First-principles data

The (100) surface of orthorhombic MgSiN2 [Pna21] (13.3 Å film) was studied in LAK, where its electron affinity equals 2.39 eV.

An isolated sheet of In₄Te₂SeS was studied in PBE, where its electron affinity equals 4.37 eV.

Within PBE+D3, an isolated sheet of Sb₂Se₂Te [R3m] (3 layers) (remark: doubtful) is found to have an electron affinity of 4.22 eV.

Within PBEsol, FeAlF₅(100) [Immm] (3.6 Å film) is found to have an electron affinity of 4.81 eV.

Within optB88-vdW, t-hafnia(100) (5.3 Å film) is found to have an electron affinity of 2.50 eV. In experiments on HfO2 (phase not stated), the electron affinity is 2.7 eV.

Within LDA, an isolated sheet of silicon phosphide [C2/m] (2 layers) is found to have an electron affinity of 4.29 eV.

An isolated sheet of indium(I) chloride was studied in PBE, where its electron affinity equals 2.46 eV.

Within PBEsol, Ag₂GeS₃(100) [Cmc2₁] (17.5 Å film) is found to have an electron affinity of 4.69 eV.

Within LDA, an isolated sheet of InGaS₂ [P6₃mc] (3 layers) (remark: doubtful) is found to have an electron affinity of 5.57 eV.

InGaAlAs₃(100) [Imm2] (6.2 Å film) was studied in HSE06@PBE, where its electron affinity equals 4.60 eV.

Within PBE, the (010) surface of α-V2O5 [Pmmn] (5.8 Å film) is found to have an electron affinity of 5.04 eV. Experimentally, V2O5 (Pmmn) has an electron affinity of 6.46 eV.

Within LDA, the (110) surface plane of thortveitite (scandium disilicate) (15.2 Å film) is found to have an electron affinity of 3.50 eV.

beta-silver(I) telluride(001) (11.6 Å film) was studied in r²SCAN+D3(BJ), where its electron affinity equals 4.16 eV.

zinc-blende mercuric selenide(110) [F4̄3m] (4.4 Å film) was studied in PBE, where its electron affinity equals 4.28 eV.

Within PBEsol, Mg₅Se₂Te₃(100) [C2/m] (4.6 Å film) is found to have an electron affinity of 4.16 eV.

Within PBE+D3(BJ), MgZnO₂(110) [P4/mmm] (10.6 Å film) is found to have an electron affinity of 3.16 eV.